Calculated properties

crystal & symmetry & method & ionization potential [eV] \\
\hline
BiSbCl$_8$(101) surface & Pnma & r²SCAN & 8.26 \\
Na$_3$VH$_6$(101) surface & P2$_1$/c & r2SCAN+rVV10 & 3.54 \\